Crystal; System; Method; Remark; out-of-plane IR intensity per cell [km/mol]
α-cristobalite SiO2(101) with 4.9 single silanols per nm²; band of the O-H stretch of hydrogen-bonded OH bonded to Si (one mode per cell) at the reacting site after the step Zr-O-H* + Hf(NMe2)4 → Zr-O-Hf(NMe2)3* + HNMe2 (earlier: ZrCl4 binds at O-H and loses Cl as HCl, then H2O replaces the grafted group's Cl with OH, releasing HCl (three times)), 1.6 nm² cell; rev-vdW-DF2; "not checked against measurements; the product may have lower forms"; 1300